Compound & System & Functional & Remark & Polarization reversal barrier [meV per formula unit] \\
\hline
wurtzite-structure GaN with 33.3% of its cation sites occupied by Gd & ε = -3% (biaxial), (0001) film, Ga32Gd16N48 SQS supercell, collective wurtzite-to-wurtzite inversion via the layered-hexagonal geometry & HSE06 on r2SCAN+rVV10 geometries & not checked against measurements & 418.6 \\